DFT results

| compound | space group | system | theory | remark | result |
|---|---|---|---|---|---|
| VIr$_2$Rh | P4/mmm, #123 | -1% biaxial strain parallel to (110) | HSE06 | without LO-TO splitting | highest optical phonon frequency at Γ 251 cm-1 |
| HfTi3P4 | Pm-3m | - | r²SCAN-L | - | density of electronic states g(E) within roughly 0.2 eV on either side of the Fermi level 0.645 states/eV per atom |
| Tl2PdHgCl6 | C2/m | +3% shear strain between [001] and [010] | HSE06 | - | theoretical energy band gap 2.8 eV |
| CaNiAg4 | P-6m2 | - | SevenNet-0 (machine-learned potential) | without LO-TO splitting | highest optical phonon frequency at Γ 219 cm-1 |
| Hf$_2$SiAsTe$_2$ | P$\bar{4}$m2, #115 | - | vdW-DF2 | - | density of electronic states g(E) within roughly 0.4 eV on either side of the Fermi level 0.259 states/eV per atom |
| SrZn$_2$In | F$\bar{4}$3m, #216 | - | rSCAN | - | mean atomic volume 23 Å^3/atom |
| SnPdTe$_3$S | Cm, #8 | - | LDA | - | density of electronic states g(E) within roughly 0.2 eV on either side of the Fermi level 0.518 states/eV per atom |
| Sn2Ge3 | C2/m | - | GGA-PBEsol | - | density of electronic states g(E) within roughly 0.4 eV on either side of the Fermi level 0.078 states/eV per atom; highest zone-center phonon frequency of the computed cell 264.5 cm-1 |